DFT results

Compound  System  Functional  Remark  Result
V_GaH_3 complex near the Al2SiO5/GaN(0001) interface  3.5 Å into the GaN from interface 1, the Ga face, (0001), of GaN against Al2SiO5  HSE06  one site in one model; its depth differs with its charge  net spin moment (charge state +3) 1 μB; largest Hirshfeld spin of one atom, on N (charge state +3) 0.55 μB
In vacancy near the Al2O3/cation-terminated In0.5Ga0.5As(001) interface  6.4 Å into the In0.5Ga0.5As from interface 2, the lower cation-terminated (001) face of In0.5Ga0.5As against Al2O3, at a site bonded to 4 As  HSE06  one site in one model; the defect moves or rebonds away from this site  net spin moment (charge state +2) 1 μB; shortest distance across the vacancy, As-As (charge state +2) 2.48 Å; largest Hirshfeld spin of one atom, on In (charge state +2) 0.34 μB
an O vacancy near the interface of HfO2/SiO2 on Si(001)  1.7 Å into the amorphous SiO2 from interface 3, the second interface of SiO2 with HfO2, at a site bonded to 2 Si  HSE06  one site in one model  net spin moment (charge state 0) 0.00 μB; shortest distance across the vacancy, Si-Si (charge state 0) 2.49 Å
substitutional nitrogen (N_O) with additional fluorine near the a-SiO2/a-InGaZnO4 heterointerface  3.0 Å into the amorphous InGaZnO4 from interface 1  HSE06  one site in one model; its depth differs with its charge  net spin moment (charge state +2) 2 μB; largest Hirshfeld spin of one atom, on N (charge state +2) 1.04 μB
Si monovacancy near the interface between HfO2 and Si(001)  1.6 Å into the Si from interface 2, the lower (001) face of Si against HfO2, at a site bonded to 4 Si  HSE06  one site in one model; a charge may be bound only by the small cell  net spin moment (charge state -1) 1 μB; shortest distance across the vacancy, Si-Si (charge state -1) 2.96 Å; largest Hirshfeld spin of one atom, on Si (charge state -1) 0.53 μB
interstitial O near the interface of SiO2 on the polar faces of 4H-SiC  7.2 Å into the 4H-SiC from interface 1, the Si face, (0001), of 4H-SiC against SiO2, bonded to 1 C + 2 Si at charge +2, bonded to 4 Si at charge -2  HSE06  one site in one model  net spin moment (charge state -1) 1 μB; length of the O atom's shortest bond, to Si (charge state -1) 1.748 Å; intrinsic atomic orbital (IAO) charge of the O atom (charge state -1) -0.78 e; largest Hirshfeld spin of one atom, on C (charge state -1) 0.33 μB
one F atom on free-standing monolayer h-BN with a 21.8° tilt boundary of pentagons and heptagons, with N-N bonds  the relaxed defect's two sides differ, and one is called the upper, where it lands from below  HSE06-D3(BJ) on r²SCAN+rVV10 geometries  -  net spin moment 1 μB
Hf-site Zn near the a-HfO2/a-InGaZnO4 interface  5.5 Å into the amorphous HfO2 from interface 2, at a site bonded to 7 O  HSE06  one site in one model  net spin moment (charge state 0) 0.00 μB; length of the Zn atom's shortest bond, to O (charge state 0) 1.884 Å; intrinsic atomic orbital (IAO) charge of the Zn atom (charge state 0) 1.53 e